DFT results

Crystal; Space group; Case; experiment; Functional; Remark; Result
Sc6PtTe2; P-62m; -; -; HSE12; -; calculated electronic band gap 0.00 eV
Mg2Pb2SnS5; R-3m; (11-20) surface, 7.9 Å film; -; r2SCAN meta-GGA; doubtful: it includes the strain energy of another functional's geometry; E_surf 0.23 J/m²
Co6Nb2Ta5; R-3m; -; -; HSE06 hybrid DFT; -; electronic density of states near the Fermi level (within about 0.4 eV) 0.686 states/eV per atom
LiNaPo; P4/nmm; Po-site Sb, 1-in-8 replacement; -; DFT-LDA; doubtful: it includes the strain energy of another functional's geometry; substitution energy E_sub 1.59 eV
B2 cobalt monosilicide; -; Co-site Au, 1-in-16 replacement; -; N12; -; substitution energy E_sub 3.04 eV
Cu13Pt2(0 1 0) slab; P-1; slab thickness = 10.7 Å; -; HSE06 hybrid DFT; -; electronic density of states near the Fermi level (within about 0.2 eV) 0.270 states/eV per atom
BaH4O3; Pmc21; neutral H vacancy defect (site 3 of 3), 32 atoms per supercell; -; DFT-LDA; doubtful; calculated widest band gap in the vicinity of the Fermi level 3.163 eV
Cd3Mg2S4Te; I-4m2; Mg-site Cu, Cu doping level: 10%; -; r2SCAN meta-GGA; -; "net spin magnetic moment per cell 1 μ_B; highest spin magnetic moment among all atomic sites 0.328 μ_B"
HfVAu4; P4/mmm; (101) surface, 12.8 Å film; -; DFT (PBEsol); -; E_vac − EF 4.94 eV
Sc6YSe8; I4/mmm; -; -; DFT-LDA; -; electronic density of states near the Fermi level (within about 0.4 eV) 0.555 states/eV per atom
Nb3ZrC2N2(1 1 0) slab; P4/mmm; slab thickness = 6.7 Å; -; DFT (PBEsol); -; E_vac − EF 3.28 eV
Au2LiNaBr4; P2/m; -; -; DFT (PBEsol); -; "mass density 5.241 g cm⁻³; average nearest-neighbor distance 2.505 Å; mean nearest-neighbour (NN) distance of lithium for a coordination number of 6 2.728 Å; mean nearest-neighbour (NN) distance of sodium for a coordination number of 6 2.910 Å"
CsBiN; C2/m; -; -; DFT (PBEsol); -; electronic density of states near the Fermi level (within about 0.4 eV) 0.575 states/eV per atom
Nb3TiZr2N6; P3m1; N-site C (site 3 of 6), 1-in-24 replacement; -; PET-MAD-S 1.6 (machine-learned potential); -; substitution energy E_sub 1.71 eV
TlHg(1 1 0) slab; Pm-3m; slab thickness = 8.0 Å; -; HSE03+SOC; doubtful; E_vac − EF 3.94 eV
ZnMgSi2O6; C2/c; -; -; HSE06 hybrid DFT; -; "calculated widest band gap in the vicinity of the Fermi level 5.998 eV; calculated E_LUMO − E_HOMO 5.998 eV"
AgP3O8; C2/m; -; -; MACE-MPA-0 (machine-learned potential); without LO-TO splitting; highest-frequency Γ mode without LO–TO splitting 1186 cm^-1
PdY2Ge(0 1 0) slab; Amm2; slab thickness = 7.7 Å; -; HSE06 hybrid DFT; -; E_vac − EF 3.36 eV
BaCu2O2; I41/amd; Br substituting for O, 1 in 12; -; LDA+U; doubtful: the moment doesn't fit the electron count, so bands are partly filled on this k-mesh; "net spin magnetic moment per cell 0.744 μ_B; highest spin magnetic moment among all atomic sites 0.134 μ_B"
strontium copper oxychloride; I4/mmm; Cl-site I, 1-in-10 replacement; -; DFT (PBEsol); -; substitution energy E_sub 1.43 eV
BaSr2InGaSn2; Imm2; -; -; r2SCAN meta-GGA; -; mean nearest-neighbour (NN) distance of strontium for a coordination number of 7 3.595 Å
Ga4N3P; Pmn21; neutral N vacancy defect (site 2 of 2), 32-atom simulation cell, with respect to the elemental phases; -; HSE06 hybrid DFT; doubtful: it includes the strain energy of another functional's geometry; formation enthalpy 2.82 eV
SnAl5W2Hf4; C2; mid pair; -; PET-MAD-S 1.6 (machine-learned potential); -; pair association energy (negative favors association) -0.055 eV
β-Ga2Se3; Cc; -; band gap = 1.98 eV (β, 300 K, electrical); HSE06 hybrid DFT; -; "calculated widest band gap in the vicinity of the Fermi level 2.145 eV; calculated E_LUMO − E_HOMO 2.145 eV"